Computed values

Compound & Space group & Functional & Remark & Volume [Å³ per atom] \\
\hline
K3Ba6Bi2SbO3 & C2/m & SevenNet-l3i5 (machine-learned potential) & - & 32.0 \\
Co4NiAl3 & R3m & PBEsol & - & 11.8 \\
Y2Ni2Sn & P4/mbm & PBEsol & - & 19.1 \\
As1 Bi2 S1 & R$\bar{3}$m & PET-OMat-S (machine-learned potential) & - & 26.8 \\
Al2 Cs2 P2 S1 & C2/m & SevenNet-l3i5 (machine-learned potential) & - & 29.1 \\
Ag2 As1 Mn2 S6 & C2/m & PBEsol & not the ground state & 19.1 \\
As1 Y1 Zr1 & I4/mmm & r2SCAN & - & 22.1 \\
Al3 As4 Ga1 & P$\bar{4}$3m & r2SCAN & - & 22.8 \\
Be3 Cd1 Te4 & I$\bar{4}$2m & HSE06 & - & 25.1 \\
Ca7Pd2Au2 & Imm2 & r2SCAN & - & 27.7 \\
Ge1 Se4 Sn3 & P2/c & MACE-MPA-0 (machine-learned potential) & - & 26.4 \\
Mg5 Se4 Te1 & I$\bar{4}$m2 & r2SCAN & - & 27.7 \\
As4 La8 S3 Sb1 & R$\bar{3}$m & r2SCAN & - & 28.9 \\
Sc8BiSbTe6 & Immm & PBEsol & - & 24.7 \\
Al1 Ru3 Ta4 & P4/mmm & r2SCAN & - & 16.1 \\
Au1 Fe2 Pd6 & Fmmm & PBEsol & - & 14.3 \\